First-principles data

- matlockite-type PbFBr: DFT-PBEsol (remark: without LO-TO splitting) ω_max(Γ) 262 1/cm
- CdHg4S5 in I-4m2, #119: DFT-r2SCAN (remark: without LO-TO splitting) ω_max(Γ) 273 1/cm
- Sb3GaAs4 in R3m, #160: PET-MAD-S 1.6 (machine-learned potential) (remark: without LO-TO splitting) ω_max(Γ) 295 1/cm
- Rb3TaNb2O9 in Cm: MACE-MPA-0 (machine-learned potential) (remark: doubtful; without LO-TO splitting) ω_max(Γ) 784 1/cm